DFT results

- rhombohedral Y3C [R-3m]: SG4 calculated E_gap 0.00 eV
- monoclinic C16H28N2S2Zn [C2]: BEEF-vdW formation energy from the elements -0.14 eV atom⁻¹
- tetragonal NbSbO5 [P4/nmm], using the NbVO5 cell parameters: PBEsol elastic stiffness coefficient c33 142.5 GPa, elastic stiffness coefficient c44 41.29 GPa, ν_VRH 0.380, polycrystalline longitudinal sound velocity 5.761 km s⁻¹, shear sound speed (polycrystalline) 2.535 km s⁻¹, Debye temperature Θ_D from the average sound velocity 359.9 K
- half-Heusler YNiBi [F-43m], +1% biaxial strain in the (001) plane: r2SCAN calculated E_g^dir 0.697 eV
- monoclinic V3HfSSe7 [Cm]: rVV10 formation energy from the elements -0.82 eV atom⁻¹
- 6H-Ba4Ta2O9 [P6_3/m], -1.2% uniaxial deformation along [1-100]: HSE06 mean lateral strain ε_lat 0.410 %
- tetragonal PbZn4S3Se2 [I4mm]: PET-OMAD-S (machine-learned potential) formation energy from the elements -0.45 eV atom⁻¹
- orthorhombic CsRbMgPb [Ama2], using the CsKMgPb cell parameters: HSE12s calculated E_g^dir 0.404 eV
- trigonal Ca3HfMn2O9 [P-3m1], using the Sr3HfMn2O9 cell parameters: SCAN0 calculated E_gap 4.21 eV
- tetragonal Hf4CrCN4 [I4mm]: HSEsol maximum local spin moment 3.234 μB
- Zn3CdHg2S6 [P1]: MACE-MPA-0 (machine-learned potential) bulk modulus B 59 GPa
- rhombohedral ordered Sn0.5Si1.5O3 [R-3]: AK13 conduction-band effective mass 2.29 m_0
- orthorhombic ScTi2As [Cmcm], using the ScZr2As cell parameters: r2SCAN Debye temperature Θ_D from the average sound velocity 377.7 K
- TaFeCo4 [F-43m]: HISS magnetization M 1.54 Bohr magnetons per atom
- orthorhombic Co7Pd [Imm2]: PBEsol magnetization M 1.47 Bohr magnetons per atom
- triclinic C10H10O4Se2 [P-1]: rVV10 volume per atom 10.3 Å³ per atom